Simulation summary

Task: estimate the r2SCAN meta-GGA result for MoCoNi2Si5 (I-4m2).
Answer: length of lattice vector a 3.763 Å and unit-cell parameter c 16.91 Å

Task: estimate the r2SCAN meta-GGA result for Zn4SSe3 (Amm2).
Answer: length of lattice vector a 3.957 Å, lattice parameter b 7.918 Å and unit-cell parameter c 11.19 Å

Q: What does r2SCAN meta-GGA give for Ga3B2As5 (Imm2)?
A: The length of lattice vector a is 3.728 Å, the lattice parameter b is 18.65 Å and the unit-cell parameter c is 5.392 Å.

Task: estimate the r2SCAN meta-GGA result for As substituting for Sb (site 3 of 3) in Ga3PSb2 (Pmm2) (1 in 8).
Answer: length of lattice vector a 4.148 Å, lattice parameter b 12.45 Å, unit-cell parameter c 5.861 Å, mean distance between the dopant and its 4 nearest neighbours 2.499 Å and relative change in volume per atom -1.864 %

Q: What does r2SCAN meta-GGA give for a manganese substitutional on scandium in Sc$_2$MgSi$_2$ (P4/mbm, No. 127) (1 in every 12 substituted)?
A: The length of lattice vector a is 6.870 Å, the unit-cell parameter c is 3.906 Å, the mean distance between the dopant and its 6 nearest neighbours is 2.789 Å and the relative change in volume per atom is -1.085 %.

Q: What does r2SCAN meta-GGA give for V3Sn (P4/mmm)?
A: The length of lattice vector a is 4.137 Å and the unit-cell parameter c is 3.520 Å.

Task: estimate the DFT (PBEsol) result for a palladium substitutional on nickel in AgNiCo$_2$ (P4/mmm, No. 123) (1 in every 8 substituted).
Answer: length of lattice vector a 3.600 Å, unit-cell parameter c 3.753 Å, mean distance between the dopant and its 12 nearest neighbours 2.634 Å and relative change in volume per atom 1.328 %

Task: estimate the r²SCAN+D3(BJ) result for an oxygen substitutional on sulfur (site 1 of 2) in Zr$_4$S$_2$Se$_5$Te (P3m1, No. 156) (1 in every 6 substituted).
Answer: length of lattice vector a 3.756 Å, unit-cell parameter c 24.68 Å, mean distance between the dopant and its 3 nearest neighbours 2.130 Å and relative change in volume per atom -1.193 %

Q: What does HSE06 hybrid DFT give for a gold substitutional on zinc (site 2 of 2) in alpha-V$_2$Zn$_3$O$_8$ (1 in every 6 substituted)?
A: The length of lattice vector a is 6.105 Å, the lattice parameter b is 11.58 Å, the unit-cell parameter c is 8.528 Å, the mean distance between the dopant and its 6 nearest neighbours is 2.285 Å and the relative change in volume per atom is 3.585 %.

Task: estimate the r2SCAN meta-GGA result for Fe3Co (P4/nmm).
Answer: length of lattice vector a 2.833 Å, unit-cell parameter c 11.49 Å, ρ$_{calc}$ 8.153 g/cm³, mean nearest-neighbor separation 2.449 Å and shortest interatomic distance 2.441 Å

Q: What does r2SCAN meta-GGA give for a tungsten substitutional on molybdenum in MoZr$_2$HfC$_4$ (R3m, No. 160) (1 in every 4 substituted) (remark: doubtful: the cells may differ in a second way, such as a distortion that only some of them made, so their differences needn't come from the stated change)?
A: The length of lattice vector a is 3.259 Å, the unit-cell parameter c is 31.78 Å, the mean distance between the dopant and its 6 nearest neighbours is 2.219 Å and the relative change in volume per atom is 0.330 %.

Task: estimate the r2SCAN meta-GGA result for an antimony substitutional on silicon (6-fold site) in Sn$_2$GeSi$_3$N$_8$ (C2/m, No. 12) (1 in every 6 substituted).
Answer: length of lattice vector a 10.22 Å, lattice parameter b 5.970 Å, unit-cell parameter c 5.912 Å, mean distance between the dopant and its 6 nearest neighbours 2.149 Å and relative change in volume per atom 4.539 %

Q: What does r2SCAN meta-GGA give for a sulfur substitutional on oxygen (4-fold site) in BaO$_2$F (R3m, No. 160) (1 in every 16 substituted)?
A: The length of lattice vector a is 4.785 Å, the unit-cell parameter c is 9.625 Å, the mean dopant–nearest-neighbour distance is 1.522 Å and the relative change in volume per atom is 2.508 %.

Task: estimate the DFT (PBEsol) result for a manganese substitutional on cobalt (site 1 of 3) in AgCo$_4$Ir$_3$ (P2/m, No. 10) (1 in every 16 substituted).
Answer: length of lattice vector a 4.517 Å, lattice parameter b 5.305 Å, unit-cell parameter c 4.522 Å, mean distance between the dopant and its 12 nearest neighbours 2.650 Å and relative change in volume per atom 0.324 %

Task: estimate the r2SCAN meta-GGA result for Pd$_3$La$_2$Si$_3$ (Pmmn, No. 59).
Answer: length of lattice vector a 4.275 Å, lattice parameter b 4.282 Å and unit-cell parameter c 17.31 Å

Q: What does HSE06 hybrid DFT give for Sc$_2$S$_3$ (R$\bar{3}$c, No. 167)?
A: The length of lattice vector a is 6.453 Å and the unit-cell parameter c is 17.56 Å.

Task: estimate the r2SCAN meta-GGA result for a selenium substitutional on antimony in a sheet of GeSbTe$_3$ (1 in every 8 substituted).
Answer: length of lattice vector a 4.112 Å, lattice parameter b 7.087 Å, thickness excluding van der Waals radii 7.371 Å, mean distance between the dopant and its 6 nearest neighbours 2.939 Å and ΔA$_{atom}$/A$_{atom}$ -0.239 %

Task: estimate the DFT (PBEsol) result for Sb substituting for Se (next to 2 Hf and 1 V) in a sheet of HfVS2Se2 (1 in 12).
Answer: length of lattice vector a 3.464 Å, lattice parameter b 5.986 Å, thickness excluding van der Waals radii 3.486 Å and ΔA$_{atom}$/A$_{atom}$ 0.181 %

Task: estimate the HSE06 hybrid DFT result for NaHCl$_2$ (C2/m, No. 12).
Answer: length of lattice vector a 7.444 Å, lattice parameter b 4.299 Å, unit-cell parameter c 6.392 Å, ρ$_{calc}$ 1.672 g/cm³, mean nearest-neighbor separation 1.873 Å and average distance from Na to its 6 nearest neighbors 2.847 Å

Q: What does r2SCAN meta-GGA give for PtY$_8$Ge$_3$Te$_4$ (R$\bar{3}$m, No. 166)?
A: The length of lattice vector a is 8.453 Å and the unit-cell parameter c is 21.37 Å.

Task: estimate the r2SCAN meta-GGA result for AgPd$_2$Hf (P4/mmm, No. 123).
Answer: length of lattice vector a 3.411 Å and unit-cell parameter c 5.796 Å

Q: What does r2SCAN meta-GGA give for an indium substitutional on gallium (site 1 of 3) in Al$_3$Ga$_3$AsSb$_5$ (Pm, No. 6) (1 in every 6 substituted)?
A: The length of lattice vector a is 7.490 Å, the lattice parameter b is 4.322 Å, the unit-cell parameter c is 10.57 Å, the mean distance between the dopant and its 4 nearest neighbours is 2.756 Å and the relative change in volume per atom is 1.667 %.

Q: What does HSE06 hybrid DFT give for a chromium substitutional on manganese in MnKCO$_3$F (P$\bar{6}$c2, No. 188) (1 in every 6 substituted) (remark: not the ground state)?
A: The length of lattice vector a is 5.177 Å, the unit-cell parameter c is 8.406 Å, the mean distance between the dopant and its 5 nearest neighbours is 2.087 Å and the relative change in volume per atom is -0.267 %.

Task: estimate the DFT (PBEsol) result for a phosphorus substitutional on carbon (next to 4 Sn) in Sn$_2$Si$_2$CGe$_3$ (Cmm2, No. 35) (doped with 16.7% phosphorus).
Answer: length of lattice vector a 7.988 Å, lattice parameter b 15.63 Å, unit-cell parameter c 5.547 Å, mean distance between the dopant and its 4 nearest neighbours 2.567 Å and relative change in volume per atom 1.818 %

Task: estimate the r2SCAN meta-GGA result for a gallium substitutional on aluminum in Al$_2$Au$_4$ScCa (R$\bar{3}$m, No. 166) (1 in every 8 substituted).
Answer: length of lattice vector a 4.505 Å, unit-cell parameter c 26.46 Å, mean distance between the dopant and its 6 nearest neighbours 2.759 Å and relative change in volume per atom 0.703 %

Task: estimate the r2SCAN meta-GGA result for an indium substitutional on aluminum in Al$_4$Au$_8$Ca (C2/m, No. 12) (1 in every 8 substituted).
Answer: length of lattice vector a 10.72 Å, lattice parameter b 9.105 Å, unit-cell parameter c 5.665 Å, mean distance between the dopant and its 10 nearest neighbours 2.844 Å and relative change in volume per atom 2.217 %

Q: What does HSE06 hybrid DFT give for BiMg$_2$SbN$_4$ (Pmn2$_1$, No. 31)?
A: The length of lattice vector a is 7.635 Å, the lattice parameter b is 5.786 Å, the unit-cell parameter c is 5.404 Å, the ρ$_{calc}$ is 6.057 g/cm³, the mean nearest-neighbor separation is 2.046 Å and the average distance from Mg to its 4 nearest neighbors is 2.136 Å.

Task: estimate the DFT (PBEsol) result for an atomically thin sheet of TlRuOCl$_4$.
Answer: length of lattice vector a 3.652 Å, lattice parameter b 7.044 Å and thickness excluding van der Waals radii 3.223 Å

Task: estimate the r²SCAN+D3(BJ) result for a palladium substitutional on platinum in 1T-PtS$_2$ (1 in every 9 substituted).
Answer: length of lattice vector a 3.550 Å, unit-cell parameter c 5.070 Å, mean distance between the dopant and its 6 nearest neighbours 2.393 Å and relative change in volume per atom -0.362 %

Q: What does r2SCAN meta-GGA give for a platinum substitutional on tungsten in WGe$_2$ (I4/mmm, No. 139) (1 in every 9 substituted)?
A: The length of lattice vector a is 3.339 Å, the unit-cell parameter c is 8.199 Å, the mean distance between the dopant and its 10 nearest neighbours is 2.758 Å and the relative change in volume per atom is 1.100 %.

Task: estimate the r2SCAN meta-GGA result for an aluminum substitutional on nickel in NiZrSi$_2$ (Cmcm, No. 63) (1 in every 8 substituted).
Answer: length of lattice vector a 3.666 Å, lattice parameter b 16.55 Å, unit-cell parameter c 3.905 Å, mean distance between the dopant and its 5 nearest neighbours 2.449 Å and relative change in volume per atom 1.952 %

Q: What does r2SCAN meta-GGA give for ZnSiO3 (R32)?
A: The length of lattice vector a is 4.909 Å and the unit-cell parameter c is 12.75 Å.